At the rev-vdW-DF2//r²SCAN+rVV10 level, the removal of one surface atom as H2O(g) on initially bare bixbyite In2O3(111), after adsorbing 20.3 H per nm² (1.78 nm² cell) (remark: not checked against measurements; a rebuilt layer, which a real surface needn't reach; an upper bound; electrons probably enter the slab's conduction band, so it's sensitive to the cell and method) shows a removal energy (at the easiest site found, with any ligands taken from the surface) of 0.71 eV.